First-principles data

Calculations on one impact of a neutral 25 eV He atom on fluorinated monoclinic HfO2(-111) at a coverage of 18.3 F nm⁻² (along the normal, straight-in line passing 1.14 Å from F (z = +1.0 Å) and 1.30 Å from Hf (z = −0.5 Å), z from the top, slab at 0 K) with r2SCAN molecular dynamics (remark: the total energy wasn't well conserved; one trajectory, not a mean) yield a max. recoil energy (target O atoms) of 3.24 eV, a max. recoil energy (target Hf atoms) of 0.51 eV and a max. recoil energy (target F atoms) of 1.01 eV. With r2SCAN molecular dynamics, we obtain for one impact of a neutral 25 eV Ar atom on amorphous SiO2 with surface densities of 2.1 OSi(CH3)3 per nm² and 2.1 OH per nm² (normal incidence, aimed 0.1 Å from the highest Si atom, on a line passing 1.55 Å from an H 1.8 Å above the top and 1.67 Å from an H 1.9 Å above the top, slab at 0 K) (remark: the total energy wasn't well conserved; one trajectory, not a mean; a learned potential made the glass) a max. recoil energy (target O atoms) of 4.78 eV, a max. recoil energy (target Si atoms) of 4.92 eV, a max. recoil energy (target H atoms) of 1.50 eV and a max. recoil energy (target C atoms) of 2.58 eV.